Computed values

dimerized Si(100) (2×1) fully covered by OH/H pairs, one per dimer, with the OH groups in line along one side of the row, surface Si atom (bonded to 3 Si, and to N of the adsorbate; 2.8 Å below the adsorbate-free surface's top heavy atom) beside reacted NF3 (split into N (on Si) and 3 × F (on Si)), areal coverage of 0.85 per square nanometer by HSE06 ΔSCF on r2SCAN+rVV10 geometries (remark: other products may be lower) => BE(Si 2p3/2) relative to E_vac of the surface prior to adsorption (single-line experimental calibration) 104.35 eV, XPS chemical shift of Si 2p3/2 from the substrate component 0.67 eV
dried amorphous SiO2 surface with strained, exposed Si and a free OH density of 1.4 nm⁻², surface Si atom (bonded to 3 O, and to N of the adsorbate; 1.4 Å below the adsorbate-free surface's top heavy atom) beside reacted SiH(NMe2)3 (split into C4H13N2Si (on O) and C2H6N (on Si)), areal coverage of 0.69 per square nanometer by HSE06 ΔSCF on r2SCAN+rVV10 geometries (remark: its lab check passed, but had no case like this; one small patch, and a learned potential made the glass; the surface is metastable, as it has a lower form; other products may be lower) => BE(Si 2p3/2) relative to E_vac of the surface prior to adsorption (single-line experimental calibration) 108.40 eV, XPS chemical shift of Si 2p3/2 from the substrate component -0.45 eV